Simulation summary

r2SCAN+rVV10 run on H-terminated Si(100)-(2×1) with one H per dimer atom, reaction Si-H* + SiH2I2 → Si-SiH2I* + HI (ligand exchange on a hydrogen-ended surface), cell cross-section 1.18 nm² parallel to the surface (remark: not checked against measurements) finished: reactant adsorption energy (negative if bound) = -0.37 eV, reaction energy after desorption of the gaseous product, relative to the separated reactants = 0.43 eV, reaction energy to the adsorbed product state, referenced to the separated reactants, before desorption = 0.23 eV, energy required to desorb the gaseous product = 0.21 eV
ωB97M-V//r2SCAN+rVV10 with a CCSD(T) cluster correction run on SiO2(101) surface (α-cristobalite) bearing 4.9 OH/nm² as single silanols, reaction O-BCl2* + H → O-BCl* + HCl (ligand's removal by a hydrogen atom; following O-H* + BCl3 → O-BCl2* + HCl; the grafted B is bonded to one O of the surface), cell cross-section 1.63 nm² parallel to the surface (remark: not checked against measurements) finished: reactant adsorption energy (negative if bound) = 0.01 eV, reaction energy after desorption of the gaseous product, relative to the separated reactants = 0.70 eV, reaction energy to the adsorbed product state, referenced to the separated reactants, before desorption = 0.38 eV, energy required to desorb the gaseous product = 0.32 eV